We ran PBEsol ΔSCF on r2SCAN+rVV10 geometries on an Al atom (in C2H6Al; bonded to 2 C, and to 2 O of the surface) of reacted AlMe3 (split into C2H6Al (on Al and O) and CH3 (on Al)) on α-Al2O3(1-102) after hydroxylation, with 4.1 OH/nm² in terminal and 4.1 OH/nm² in bridging positions (coverage 0.82 per nm²) (remark: its lab check passed, but had no case like this; its calibration, in a metal, may not carry over; other products may be lower) and found that its BE(Al 2p3/2) relative to E_vac of the surface prior to adsorption (single-line experimental calibration) is 78.89 eV. We ran PBEsol ΔSCF on r2SCAN+rVV10 geometries on a surface Al atom (bonded to H and 6 Al; 0.3 Å above the adsorbate-free surface's top heavy atom) beside the adsorbed product of the step SiH3* → SiH2* + H* (earlier: SiH4 dissociates at its bond to H) on uncovered (111) face of aluminum (coverage 0.91 per nm²) (remark: its lab check passed, but had no case like this; the product may have lower forms) and found that its Al 2p3/2 binding energy (referenced to the Fermi level, calibrated to one measured line) is 72.51 eV and its aluminum 2p3/2 core-electron binding energy shift (ΔCEBE) from the same level in the substrate is -0.13 eV.